{"formula": "ZnLi2SiS2Te2", "sg": "No. 5", "xc": "PET-MAD-S 1.6 (machine-learned potential)", "volume [Å³/atom]": 23.4}
{"formula": "Pb8S3Se4Te", "sg": "No. 123", "xc": "DFT-PBEsol", "volume [Å³/atom]": 28.1}